Simulation summary

amorphous In-Zn-O with In:Zn = 5:1, O atom (of those within 4 Å) whose 1s level changes most at an O vacancy (charge +2); HSE06 ΔSCF on r2SCAN geometries (remark: not checked against measurements; a learned potential made the glass; some sites aren't minima in HSE06; some sites include a lasting rearrangement of the glass); 1σ spread of the O 1s core-level binding-energy shift over 34 sites: 0.39 eV
a-InGaZnO₄ (cooling rate 270 K/ps), O atom (of those within 4 Å) whose 1s level changes most at an O vacancy (charge +2); HSE06 ΔSCF on r2SCAN geometries (remark: not checked against measurements; a learned potential made the glass; some sites aren't minima in HSE06; some sites include a lasting rearrangement of the glass); 1σ spread of the O 1s core-level binding-energy shift over 34 sites: 0.58 eV